Calculated properties

When an In atom (bonded to 4 O; 3.86 Å from the defect) at an O vacancy (charge 0; the missing O was bonded to 3 In; nearest metals In at 1.8 Å, In at 1.9 Å, In at 2.3 Å, Ga at 3.2 Å and Zn at 3.6 Å) in low-density amorphous InGaZnO4 (4.75 g/cm³) is calculated with LAK on r2SCAN geometries (remark: such values missed their lab check, which had only other elements; a learned potential made the glass), the ¹¹⁵In C_Q is -113 MHz.
We ran HSE06 on r2SCAN geometries on an In atom (neighbours O at 2.14, 2.16, 2.16, 2.27 and 2.34 Å; H at 1.99 Å; nearest metal Ga at 3.12 Å; 1.99 Å from the defect) at an O vacancy holding one H (charge +1; as H on metal; the missing O was bonded to 3 In; nearest metals In at 2.1 Å, In at 2.2 Å, In at 2.4 Å, In at 3.1 Å and In at 3.2 Å) in amorphous InGaZnO_x (In/Ga/Zn molar ratio 4/2/3) (remark: such values missed their lab check, which had only other elements; a learned potential made the glass) and found that its ¹¹⁵In C_Q is 177 MHz and its quadrupole asymmetry parameter η is 0.82.
When an In atom (bonded to 6 O; 3.94 Å from the defect) at an O vacancy (charge 0; the missing O was bonded to 2 Ga and 1 Zn; nearest metals Ga at 1.4 Å, Ga at 1.7 Å, Zn at 2.0 Å, Zn at 3.0 Å and In at 3.2 Å) in amorphous InGaZnO_x (In/Ga/Zn molar ratio 2/1/2) is calculated with r2SCAN (remark: such values missed their lab check, which had only other elements; a learned potential made the glass), the ¹¹⁵In C_Q is -162 MHz and the quadrupole asymmetry parameter η is 0.66.
When an In atom (with a share of the trapped electrons; neighbours O at 2.08, 2.11 and 2.26 Å; nearest metal Ga at 2.65 Å; 3.22 Å from the defect) at interstitial H (charge -1; as a hydroxyl; nearest metals Ga at 2.5 Å, Ga at 2.5 Å, Ga at 2.5 Å, In at 2.5 Å and Ga at 3.1 Å) in amorphous indium-gallium oxide (1:1 In:Ga) is calculated with HSE06 on r2SCAN geometries (remark: such values missed their lab check, which had only other elements; a learned potential made the glass; metals trap two of the electrons, and in HSE06 such forms are almost never as stable as charge +1; includes a lasting rearrangement of the glass), the ¹¹⁵In C_Q is -436 MHz and the quadrupole asymmetry parameter η is 0.79.
We ran LAK on r2SCAN geometries on an In atom (bonded to 7 O; to 6 O without the defect; 2.66 Å from the defect) at interstitial H (charge +1; as a hydroxyl; nearest metals In at 2.6 Å, In at 2.7 Å, In at 2.8 Å, Ga at 2.9 Å and In at 3.5 Å) in amorphous indium-gallium oxide (3:1 In:Ga) (remark: such values missed their lab check, which had only other elements; a learned potential made the glass) and found that its ¹¹⁵In C_Q is 240 MHz.
We ran LAK on r2SCAN geometries on an In atom (bonded to 4 O at 2.02 to 2.16 Å) in amorphous In-Zn oxide (In:Zn = 1:1) (defect-free, quenched sample 2) (remark: such values missed their lab check, which had only other elements; a learned potential made the glass) and found that its ¹¹⁵In C_Q is 279 MHz.
When an In atom (bonded to 6 O at 2.05 to 2.64 Å) in amorphous InGaZnO_x (In/Ga/Zn molar ratio 4/1/1) (defect-free, quenched sample 4) is calculated with HSE06 on r2SCAN geometries (remark: such values missed their lab check, which had only other elements; a learned potential made the glass), the ¹¹⁵In C_Q is 248 MHz.
We ran r2SCAN with semicore states on an In atom (bonded to 5 O at 2.13 to 2.19 Å) in amorphous InGaZnO_x (In/Ga/Zn molar ratio 3/1/2) (defect-free, quenched sample 6) (remark: such values missed their lab check, which had only other elements; a learned potential made the glass) and found that its ¹¹⁵In C_Q is 236 MHz.
When an In atom (bonded to 3 O and 1 H; to 4 O without the defect; 1.80 Å from the defect) at an O vacancy holding two H (charge +2; as one H on metal and a hydroxyl; the missing O was bonded to 1 In, 1 Ga and 2 Zn; nearest metals In at 2.0 Å, Zn at 2.2 Å, Zn at 2.4 Å, Ga at 2.6 Å and Zn at 3.5 Å) in amorphous InGaZnO_x (In/Ga/Zn molar ratio 1/1/2) is calculated with HSE06 on r2SCAN geometries (remark: such values missed their lab check, which had only other elements; a learned potential made the glass; includes a lasting rearrangement of the glass; the sign means little, as η is near 1), the ¹¹⁵In C_Q is 119 MHz.
We ran LAK on r2SCAN geometries on an In atom (bonded to 5 O at 2.02 to 2.60 Å) in In2O3 with an amorphous structure (defect-free, quenched sample 1) (remark: such values missed their lab check, which had only other elements; a learned potential made the glass; the sign means little, as η is near 1) and found that its ¹¹⁵In C_Q is -313 MHz.
When an In atom (neighbours O at 2.06, 2.07, 2.13, 2.16 and 2.26 Å; nearest metal Ga at 2.92 Å; 2.65 Å from the defect) at interstitial H (charge +1; as a hydroxyl; nearest metals In at 2.5 Å, In at 2.7 Å, Ga at 2.7 Å, In at 2.8 Å and In at 2.9 Å) in amorphous InGaZnO_x (In/Ga/Zn molar ratio 10/1/1) is calculated with HSE06 on r2SCAN geometries (remark: such values missed their lab check, which had only other elements; a learned potential made the glass; includes a lasting rearrangement of the glass), the ¹¹⁵In C_Q is -301 MHz and the quadrupole asymmetry parameter η is 0.85.
When an In atom (bonded to 5 O; 3.76 Å from the defect) at an O vacancy holding one H (charge -1; as H on metal; the missing O was bonded to 2 In and 2 Zn; nearest metals Zn at 2.0 Å, Zn at 2.1 Å, In at 2.1 Å, In at 2.3 Å and In at 3.7 Å) in amorphous InGaZnO_x (In/Ga/Zn molar ratio 5/1/6) is calculated with r2SCAN (remark: such values missed their lab check, which had only other elements; a learned potential made the glass; metals trap two of the electrons, and in HSE06 such forms are almost never as stable as charge +1; includes a lasting rearrangement of the glass), the ¹¹⁵In C_Q is -233 MHz and the quadrupole asymmetry parameter η is 0.56.
We ran HSE06 on r2SCAN geometries on an In atom (bonded to 6 O; 3.88 Å from the defect) at interstitial H (charge -1; as H on metal; nearest metals In at 1.9 Å, In at 2.0 Å, Ga at 3.2 Å, Ga at 3.3 Å and In at 3.3 Å) in amorphous InGaZnO_x (In/Ga/Zn molar ratio 2/1/1) (remark: such values missed their lab check, which had only other elements; a learned potential made the glass; usually not the lowest form at this charge) and found that its ¹¹⁵In C_Q is 332 MHz.
We ran r2SCAN on an In atom (bonded to 5 O; 3.29 Å from the defect) at interstitial H (charge -1; as a hydroxyl; nearest metals Zn at 2.5 Å, Zn at 2.6 Å, In at 2.6 Å, In at 2.6 Å and In at 2.8 Å) in amorphous indium-zinc oxide (2:1 In:Zn) (remark: such values missed their lab check, which had only other elements; a learned potential made the glass; it may ionize in a larger cell; metals trap two of the electrons, and in HSE06 such forms are almost never as stable as charge +1; includes a lasting rearrangement of the glass) and found that its ¹¹⁵In C_Q is 89 MHz and its quadrupole asymmetry parameter η is 0.41.
When an In atom (bonded to 5 O; to 6 O without the defect; 2.57 Å from the defect) at interstitial H (charge -1; as a hydroxyl; nearest metals Zn at 2.2 Å, In at 2.4 Å, Zn at 2.5 Å, In at 2.6 Å and Zn at 2.6 Å) in amorphous indium-zinc oxide (1:3 In:Zn) is calculated with LAK on r2SCAN geometries (remark: such values missed their lab check, which had only other elements; a learned potential made the glass; it may ionize in a larger cell; metals trap two of the electrons, and in HSE06 such forms are almost never as stable as charge +1; includes a lasting rearrangement of the glass), the ¹¹⁵In C_Q is -165 MHz.
We ran HSE06 on r2SCAN geometries on an In atom (bonded to 5 O; 3.69 Å from the defect) at an O vacancy holding one H (charge +1; as H on metal; the missing O was bonded to 3 In and 1 Zn; nearest metals In at 2.0 Å, Zn at 2.5 Å, In at 2.6 Å, In at 2.8 Å and In at 3.0 Å) in amorphous indium-zinc oxide (5:1 In:Zn) (remark: such values missed their lab check, which had only other elements; a learned potential made the glass) and found that its ¹¹⁵In C_Q is 165 MHz.
When an In atom (bonded to 6 O; 2.96 Å from the defect) at interstitial H (charge -1; as H on metal; nearest metals Ga at 1.5 Å, In at 3.0 Å, In at 3.0 Å, Ga at 3.1 Å and Ga at 3.2 Å) in amorphous indium-gallium oxide (1:2 In:Ga) is calculated with HSE06 on r2SCAN geometries (remark: such values missed their lab check, which had only other elements; a learned potential made the glass; usually not the lowest form at this charge), the ¹¹⁵In C_Q is 214 MHz.
We ran r2SCAN on an In atom (bonded to 6 O; 3.99 Å from the defect) at an O vacancy holding two H (charge 0; as two H on metals; the missing O was bonded to 2 In and 1 Zn; nearest metals In at 2.0 Å, Zn at 2.3 Å, In at 2.4 Å, Ga at 2.8 Å and Ga at 3.4 Å) in amorphous InGaZnO_x (In/Ga/Zn molar ratio 3/2/1) (remark: such values missed their lab check, which had only other elements; a learned potential made the glass) and found that its ¹¹⁵In C_Q is 273 MHz and its quadrupole asymmetry parameter η is 0.75.
We ran r2SCAN on an In atom (bonded to 5 O; 2.66 Å from the defect) at an O vacancy holding one H (charge +1; as H on metal; the missing O was bonded to 3 In and 1 Zn; nearest metals In at 2.0 Å, In at 2.2 Å, Zn at 2.2 Å, In at 2.7 Å and In at 3.5 Å) in amorphous InGaZnO_x (In/Ga/Zn molar ratio 5/1/3) (remark: such values missed their lab check, which had only other elements; a learned potential made the glass) and found that its ¹¹⁵In C_Q is -44 MHz and its quadrupole asymmetry parameter η is 0.36.
We ran LAK on r2SCAN geometries on an In atom (bonded to 5 O; 1.80 Å from the defect) at an O vacancy (charge +2; the missing O was bonded to 1 In and 2 Ga; nearest metals In at 1.8 Å, Ga at 1.9 Å, Ga at 2.2 Å, Ga at 3.5 Å and Zn at 3.7 Å) in amorphous In-Ga-Zn oxide (In:Ga:Zn = 1:2:1) (remark: such values missed their lab check, which had only other elements; a learned potential made the glass; includes a lasting rearrangement of the glass) and found that its ¹¹⁵In C_Q is 157 MHz.
When an In atom (bonded to 6 O; 3.59 Å from the defect) at an O vacancy holding two H (charge +2; as one H on metal and a hydroxyl; the missing O was bonded to 1 In and 2 Ga; nearest metals Ga at 2.0 Å, In at 2.0 Å, Ga at 2.5 Å, Zn at 3.5 Å and Ga at 3.5 Å) in amorphous InGaZnO_x (In/Ga/Zn molar ratio 2/3/1) is calculated with HSE06 on r2SCAN geometries (remark: such values missed their lab check, which had only other elements; a learned potential made the glass; the sign means little, as η is near 1), the ¹¹⁵In C_Q is -113 MHz.
When an In atom (bonded to 5 O and 1 H; to 5 O without the defect; 1.91 Å from the defect) at interstitial H (charge -1; as H on metal; nearest metals Zn at 1.7 Å, In at 1.9 Å, Zn at 2.8 Å, Zn at 2.9 Å and Zn at 3.2 Å) in amorphous InGaZnO_x (In/Ga/Zn molar ratio 1/3/6) is calculated with LAK on r2SCAN geometries (remark: such values missed their lab check, which had only other elements; a learned potential made the glass; usually not the lowest form at this charge), the ¹¹⁵In C_Q is 182 MHz.